We ran r2SCAN on the Rb2CuTaSe4 (010) surface in Fddd (slab thickness = 17.3 Å) and found that its electron affinity is 2.99 eV.

We ran EV93 on Fe16IrAu in C2/m and found that its density of electronic states g(E) within roughly 0.4 eV on either side of the Fermi level is 0.763 states/eV per atom, its DOS spin polarization near E_F is -14.06 % and its maximum atom-resolved spin moment is 2.580 μB.

We ran r2SCAN on P_O (5-fold site) in Ba2LaNbO6 in C2/m (1 of 24 replaced) and found that its calculated widest gap in the density of states around E_F is 1.440 eV and its calculated electronic gap between occupied and empty levels is 0.797 eV.

We ran r2SCAN on the Ti4GaC2S (11-20) surface in P-6m2 (slab thickness = 6.2 Å) and found that its E_vac − E_F is 3.46 eV.

When Cr5MnRh6 in Cmmm is calculated with SevenNet-l3i5 (machine-learned potential) (remark: not the ground state; without LO-TO splitting), the highest Γ-point phonon frequency is 249 cm^-1.

We ran PET-OMat-S (machine-learned potential) on Se_P (4-fold site) in BaYMn4P4 in P4/mmm (1 of 16 replaced) and found that its substitution energy E_sub is 0.31 eV.

We ran BEEF-vdW on the Ti2Ni3Si4 (110) surface in Cmce (slab thickness = 4.7 Å) and found that its density of electronic states g(E) within roughly 0.2 eV on either side of the Fermi level is 0.794 states/eV per atom.

We ran HSE06 on the Hf2TiNi (110) surface in P4/mmm (slab thickness = 6.6 Å) and found that its E_vac − E_F is 3.88 eV.

We ran LDA on Fe_Pt in 1T-PtSe2 (1 of 9 replaced) (remark: doubtful: it includes the strain energy of another functional's geometry) and found that its substitution energy E_sub is 0.20 eV.

When La_Sr^{0} in Sr2Ca3LaTe6 in C2/m (relative to the pure elements, supercell of 36 atoms) is calculated with PBEsol, the energy of formation is 0.48 eV.

We ran r2SCAN on Sb substituting for Si (next to 1 Mo, 5 Si and 4 W) in TaW2Mo2Si10 in I4/mmm (10% Sb) and found that its a-axis length is 3.261 angstrom, its unit cell dimension c is 40.29 angstrom, its mean dopant-site bond length (CN = 10) is 2.837 angstrom and its change in average atomic volume is 5.058 %.

When Mo7CrN8 in P3m1 is calculated with r2SCAN, the a-axis length is 5.706 angstrom and the unit cell dimension c is 5.576 angstrom.

We ran r2SCAN on Li_i^{0} in Cu2Ti3O8 in C2/m (supercell size: 26 atoms) (remark: not the ground state) and found that its total spin magnetic moment of the cell is 3 μB and its maximum atom-resolved spin moment is 0.548 μB.

We ran PBEsol on Sc_Sn^{0} in ScRuPtSn in I-4m2 (relative to the pure elements, supercell of 32 atoms) and found that its energy of formation is -0.56 eV.

When La2Ni4GaSi3 in P-4m2 is calculated with r2SCAN+rVV10, the density of electronic states g(E) within roughly 0.4 eV on either side of the Fermi level is 0.662 states/eV per atom.

When CoCu6Al3 in P3m1 is calculated with r2SCAN, the density of electronic states g(E) within roughly 0.4 eV on either side of the Fermi level is 0.338 states/eV per atom, the DOS spin polarization near E_F is -16.24 % and the maximum atom-resolved spin moment is 1.442 μB.